Calculated properties

adsorbed Mo(OH)Cl4 on Si-terminated tetragonal MoSi2(112) / rev-vdW-DF2 / oxygen–hydrogen bond length in the adsorbate: 0.98 Å
CH2CHOH adsorbate on Mo(110) / rev-vdW-DF2 / oxygen–hydrogen bond length in the adsorbate: 0.98 Å
Mo(NH)(OH) adsorbed on Mo/N-terminated β-Mo2N(001) / rev-vdW-DF2 / oxygen–hydrogen bond length in the adsorbate: 0.97 Å